crystal; space group; system; functional; result
BeNa2GeSe2S2; C2; -; r2SCAN; volume 22 Å³/atom
In4Se3S; R3m; +1% biaxial strain in the (0001) plane; LDA; "energy relative to the unstrained cell 1.431 meV/atom; mean in-plane stress, positive in tension 0.822 GPa"
Zn2HgSeTe2; Imm2; -; PET-MAD-S 1.6+D3(BJ) (machine-learned potential); bulk modulus 50 GPa
PtRh3; P4/mmm; on the lattice of PtAu3; TPSS; "density of states within about 0.2 eV of the Fermi level 1.920 states/eV per atom; mean Fermi velocity 3.079 10⁵ m/s"